[PBEsol+D3] BiSb3SeSTe4 [Cm] (remark: doubtful: it includes the strain energy of another functional's geometry): energy relative to the composition-weighted average of BiSb3Se2Te4 and BiSb3S2Te4 in their P1 forms = 4.022 meV per atom